Simulation summary

r2SCAN+rVV10 with HSE06 band edges gives a substitutional oxygen impurity at the phosphorus site in BaCaMgSbP (Cmc2₁) a zero phonon line (hole capture at charge 0) of 0.91 eV, a relaxation energy (hole capture at charge 0) of 0.51 eV, a mean phonon energy (hole capture at charge 0) of 26 meV and a classical barrier to nonradiative capture (hole capture at charge 0) of 0.08 eV.